ωB97M-V//r2SCAN+rVV10 gives the ligand transfer F* + HI → I* + HF, which hands I to a top Al atom (originally bonded to 2 O and 2 F) on (0001) surface of fluorinated α-Al2O3, 10.2 F atoms/nm² (lateral cell area of 1.37 nm²) (remark: not checked against measurements; the starting site has a lower form) an energy of the deepest well located, relative to the separated reactants of -0.55 eV and a ΔEr from the lowest-energy bound state found to the separated products of 0.79 eV.

transition-state theory on PBEsol predicts that an individual Co adatom on Pt(111) at +3% (tensile) in-plane biaxial strain (remark: not checked against measurements) has a site-to-site jump frequency per path along the easiest direction at 25 °C of 6.2e+06 s⁻¹, a site-to-site jump frequency per path along the easiest direction at 100 °C of 9.4e+07 s⁻¹, a site-to-site jump frequency per path along the easiest direction at 250 °C of 2.1e+09 s⁻¹ and a site-to-site jump frequency per path along the easiest direction at 400 °C of 1.2e+10 s⁻¹.

r2SCAN+rVV10 predicts that the etch step (*Si)SiF3 + Cl(g) → *Si• + SiClF3(g) (Cl• breaking the last Si-Si back bond; once the site has reacted with 2 F2) on Si(100)-(2×1), with one F on each dimer atom (1.18 nm² cell) (remark: not checked against measurements; its electronic state is in doubt) has a product desorption energy of 0.50 eV.

transition-state theory on r2SCAN+rVV10 gives one Ne atom in ZnSnO3 with an amorphous structure (remark: not checked against measurements; a learned potential made the glass; uncertain by an order of magnitude or more; a real film may be far more permeable; in some cells the energy may include a settling of the glass, or the gas only turns or shifts at the saddle) a log10 of the permeability coefficient in mol/(m·s·Pa) at infinite dilution and 25 °C, median over 3 simulation cells of -49.8, a log10 of the permeability coefficient in mol/(m·s·Pa) at infinite dilution and 200 °C, median over 3 simulation cells of -36.5 and a log10 of the permeability coefficient in mol/(m·s·Pa) at infinite dilution and 400 °C, median over 3 simulation cells of -29.8.

r2SCAN+rVV10 predicts that the band of the Si-O stretch of OH bonded to Si (mixed with the motion of the slab's own bonds; the lower in wavenumber of 2 such; one mode per cell) at the reacting site before the step O-H* + O-MoOCl3* → (O)2MoOCl2* + HCl (earlier: MoOCl4 binds at O-H and loses Cl as HCl) on amorphous SiO2 with 4.1 OH per nm² (1.5 nm² cell) (remark: one small patch, and a learned potential made the glass) has a mean bond length ⟨r⟩ of the stretching bonds of 1.621 angstrom, an axial component of the bond's Cartesian interatomic force constant of 27.6 eV/Å² and a fraction of the band's vibrational character from the assigned motion of 69 %.

HSE06 on r2SCAN geometries gives an O atom (neighbours Zn at 1.90 Å (which has 4 O), Zn at 1.92 Å (4 O), Zn at 1.96 Å (4 O), Zn at 2.16 Å (4 O); 3.8 Å from the defect) at an O vacancy holding one H (charge -1; as H on metal; the missing O was bonded to 2 In and 2 Zn; nearest metals Zn at 1.9 Å, In at 1.9 Å, Zn at 2.4 Å, In at 2.6 Å and Zn at 3.0 Å) in indium zinc oxide (amorphous, 1 In per 2 Zn) (remark: such values missed their lab check; a learned potential made the glass; it may ionize in a larger cell; metals trap two of the electrons, and in HSE06 such forms are almost never as stable as charge +1) a ¹⁷O quadrupolar coupling constant C_Q of 3.14 MHz and an EFG tensor asymmetry of 0.49.

rev-vdW-DF2//r2SCAN+rVV10 predicts that the etch step (*Ge)2(*SiH)Ge• + CF3I(g) → (*Ge)2(*SiH)GeI + CF3(g) (the dangling bond taking I from CF3I) on (2×1)-reconstructed Si0.5Ge0.5(100) surface with each dimer atom terminated by one hydrogen atom (periodic slab with a lateral area of 1.22 nm²) (remark: not checked against measurements; one random arrangement of the alloy) has an E_ads of the reactant (negative if bound) of -0.33 eV, a reaction energy ΔEr (free reactants → free products) of -0.27 eV, an energy of reaction from infinitely separated reactants to surface-bound products prior to desorption of -0.42 eV and a desorption energy of the gas-phase product of 0.15 eV.

harmonic transition-state theory on optB88-vdW//rev-vdW-DF2 gives the reaction SiI3OH* → SiI3* + OH* on Si-terminated Mo5Si3(110) (remark: the same calculation in rev-vdW-DF2 missed its lab check on barriers; the path may rise further; only an estimate, as no saddle converged) a log10 of the reverse reaction rate per site in s⁻¹ at unit coverages and 300 °C of 2.1 and a common logarithm of the reaction probability per molecule striking the surface from the gas at 300 °C of 0.0.

RPBE ΔSCF on r2SCAN+rVV10 geometries gives an O atom (in C4CoO4; bonded to C; O-C 1.16 Å; one of 6 alike) of reacted Co2(CO)8 (split into 2 × C4CoO4 (on Cu)) on pristine copper (111) substrate (1.14 nm⁻² coverage) (remark: its lab check passed, but had no case like this; other products may be lower) an O 1s core-level binding energy (CLBE, Fermi-level reference, aligned to one measured peak) of 531.80 eV.

transition-state theory on r2SCAN+rVV10 predicts that a single N atom adsorbed on Au(111) (remark: this method missed its lab check on barriers) has a site-to-site jump frequency per path along the easiest direction at 25 °C of 64 s⁻¹, a site-to-site jump frequency per path along the easiest direction at 100 °C of 11000 s⁻¹, a site-to-site jump frequency per path along the easiest direction at 250 °C of 4.1e+06 s⁻¹ and a site-to-site jump frequency per path along the easiest direction at 400 °C of 1.1e+08 s⁻¹.

LC-ωPBE-D3(BJ)/SMD//B3LYP-D4 predicts that the aqueous cleavage of the Si-Si bond of SiH(OH)-SiH2 in the ring SiH(OH)(SiH2)5 (a cluster model of amorphous silicon) by OH⁻ (3 further explicit waters, etchant at 1 mol/L, associative path) (remark: this method missed its lab check) has an effective activation Gibbs energy at 25 °C (maximum rise above the lowest preceding minimum, reactants included) of 57.0 kJ mol⁻¹ and a common logarithm of the transition-state theory (TST) rate per bond per second in 1 molar etchant at 25 °C of 2.8.

transition-state theory on HSE06-D3(BJ)//r2SCAN+rVV10 gives the reaction In (adatom) + Si (top layer) → In (top layer) + Si (adatom) (an adatom's exchange into the top layer) on clean Si(001)-2×1, strained by +3.0% in its plane (2.51 nm² cell) (remark: not checked against measurements; a bare dimer is flat rather than buckled in some state; a structure isn't fully relaxed; its electronic state is in doubt; on this stretched face a flat dimer may be lower) a log k (base 10, s⁻¹), 400 °C of 0.5, a log k (base 10, s⁻¹), 600 °C of 3.3, a log k (base 10, s⁻¹), 800 °C of 5.1 and a log k (base 10, s⁻¹), 1000 °C of 6.3.

rev-vdW-DF2 predicts that the decomposition of chemisorbed or physisorbed Hf(NH2)F to surface-bound Hf(NH)F and H on Hf/N-terminated HfN(100) (remark: this method missed its lab check; the barrier may be too low, as DFT didn't follow the whole path) has a forward activation barrier from the adsorbed reactant of 0.85 eV.

DD-PBE0 on HSE06 geometries gives vanadium substituting for silicon next to a carbon interstitial in 4H-SiC (4H polytype, charge +1, spin 1, on the quasi-cubic site of Si, about C3v symmetry, nucleus: Si with 4 C at 1.85 to 1.90 Å, 3.21 Å from the atom with the most spin, mean of 6 alike) (remark: the ground state is unsure; the isotropic part lacks core polarization) an isotropic hyperfine interaction with the ²⁹Si nucleus of -7.45 MHz and a ²⁹Si dipolar hyperfine coupling T (A∥ = a_iso + 2T) of -0.43 MHz.

LAK with a full core hole on r2SCAN geometries predicts that an O atom (neighbours Zn at 1.89 Å (which has 4 O), Zn at 1.96 Å (4 O), In at 2.14 Å (5 O); 2.31 Å from the defect) at an O vacancy (charge +2; the missing O was bonded to 2 In and 2 Zn; nearest metals Zn at 2.3 Å, In at 2.3 Å, In at 2.3 Å, Zn at 2.8 Å and Zn at 3.2 Å) in amorphous In-Ga-Zn oxide (In:Ga:Zn = 1:1:2) (remark: such values missed their lab check; a learned potential made the glass) has an E_onset(with defect) − E_onset(without defect) for the same atom's O K-edge absorption of -0.36 eV and an O K-edge absorption centroid shift relative to the same atom without the defect of -0.02 eV.

PBE0-D3(BJ) on r2SCAN+rVV10 geometries gives the reaction Si-Si + CH3OH → Si-OCH3 + H-Si of one molecule with one Si-Si bond in hydrogenated amorphous silicon, with 10% H (modelled as H12Si108) (at one 2.29 Å bond picked as typical, with the attacked Si bonded to 2 H and 2 Si, and the leaving Si to 4 Si at angles of 101°, 103° and 132° to the bond) (remark: barely checked against measurements; a learned potential made the glass; other bonds change too; some cells of the glass have a lower form; probably about 0.2 eV too low, to judge by coupled cluster on molecules; the highest of 2 saddles; the attacked bond doesn't fully break; a higher saddle may lie on the way) a ΔE‡ (relative to the separated gas molecule and glass) of 2.56 eV.

DD-PBE0 on HSE06 geometries gives Mn on Ga's site next to Zn on Ga's site in wurtzite GaN (P63mc) (charge -1, spin 2, about Cs symmetry, nucleus: Ga with 4 N at 1.95 Å, 3.2 Å from the atom with the most spin, mean of 2 alike) (remark: the isotropic part lacks core polarization) an isotropic hyperfine parameter a(⁶⁹Ga) of 9.47 MHz and a dipolar hyperfine coupling T(⁶⁹Ga) (A∥ = A_iso + 2T) of 0.69 MHz.

r2SCAN+rVV10 predicts that Ir on Ge's site in cristobalite-like GeSe2 (I-42d) has a nearest-neighbour distance dNN of Ir (neighbour: Se), charge -2 of 2.37 angstrom, a magnitude of the Ir displacement from its lattice site for defect charge -2 of 0.61 angstrom, a nearest-neighbour distance dNN of Ir (neighbour: Se), charge -3 of 2.39 angstrom and a magnitude of the Ir displacement from its lattice site for defect charge -3 of 0.58 angstrom.

r2SCAN predicts that magnesium at a substitutional site next to tin at a substitutional site in C (Fd-3m, No. 227) (charge state -2) (remark: such values missed their lab check; one k-point can split like atoms by about 0.3 eV) has an initial-state C 1s BE shift vs. pristine bulk (one atom at 2.8 Å from the defect center, lower-valued of 2 distinct environments there) of -4.36 eV, an initial-state chemical shift of the carbon 1s binding energy, referenced to the perfect lattice, for the atom with the higher value of 2 distinct kinds lying 2.8 Å from the centre of the defect of -2.83 eV, a mean C 1s BE shift vs. defect-free bulk in the initial-state approximation (2 atoms 3.0 Å from the defect centre, lower-valued of 2 groups at this distance) of -1.24 eV and an initial-state chemical shift of the carbon 1s binding energy, referenced to the perfect lattice, for the atom with the higher value of 2 distinct kinds lying 3.0 Å from the centre of the defect of -0.66 eV.

optB88-vdW//rev-vdW-DF2 predicts that Mo(N(CH3)2)4 adsorbed on Si-terminated tetragonal MoSi2(112) precovered with 19.4 Mo per nm² (1.65 nm² cell) (remark: the same calculation in rev-vdW-DF2 missed its lab check on clean surfaces) has a binding energy to the surface (negative if bound) of -5.18 eV.

r2SCAN+rVV10 predicts that a Co atom (in C6H5CoO; bonded to 6 C, and to 3 Ti of the surface) of the adsorbed product of the step CoCp(CO)2 → Co(C5H5)(CO)* + CO* on pristine titanium (0001) substrate (0.84 nm⁻² coverage) (remark: the product may have lower forms) has a shortest Co–C bond length of 1.88 angstrom, a maximum bond distance r_max(Co–C) of 2.14 angstrom, a length of the shortest bond from cobalt to surface titanium of 2.39 angstrom, a d_max(Co–Ti_surf) of 2.98 angstrom and a vertical distance above the highest heavy atom of the adsorbate-free surface of 1.8 angstrom.

binary-encounter-Bethe (BEB) theory on G0W0 levels//ωB97X-D3(BJ) predicts that gaseous Al(NEtMe)2 (name: bis(ethylmethylamido)aluminium) (remark: not checked against measurements) has a total cross section for ionization by electron impact at 50 eV of 25.6 Å², a total cross section for ionization by electron impact at 70 eV of 26.7 Å², a total cross section for ionization by electron impact at 100 eV of 25.6 Å², a total cross section for ionization by electron impact at 200 eV of 20.0 Å², a total cross section for ionization by electron impact at 500 eV of 11.6 Å² and a total cross section for ionization by electron impact at 1000 eV of 6.97 Å².

HISS gives N on O's site near the interface of amorphous Al2O3 on amorphous InGa3Zn2O8 (1.8 Å into the amorphous Al2O3 from interface 1, at a site bonded to 2 Al + 1 Ga) (remark: one site in one model; includes a wider rearrangement of the stack; not converged with the cell's size; the same calculation in HSE06 missed its lab check) a disproportionation energy U_eff for 2 D^q → D^(q+1) + D^(q−1), q = +2 of 0.92 eV.

r2SCAN-D4/SMD//B3LYP-D4 gives aqueous-phase scission of the silicon–oxygen bond in SiF3-OSiH3 (a molecular model for SiO2) by HF (with 2 extra explicit water molecules and 1 M etchant, via an associative route) (remark: this method missed its lab check) a G_rel of the reactant complex (RC) at 25 °C, with the infinitely separated reactants set to zero of 19.1 kJ mol⁻¹, a free energy of TS1 (Si–F formation with H transfer) relative to the isolated reactants at 25 °C of 21.6 kJ mol⁻¹, a ΔG for forming the first intermediate, an adduct, from the separate reactants at 25 °C of 3.8 kJ mol⁻¹, a ΔG(TS2, Si–O formation + H transfer) vs. separated reactants at 25 °C of 37.2 kJ mol⁻¹, a Gibbs free energy of the second intermediate (adduct) relative to the separated reactants at 25 °C of 3.3 kJ mol⁻¹ and a TS3 free energy vs. free reactants (Si-O bond rupture, 25 °C) of 27.5 kJ mol⁻¹.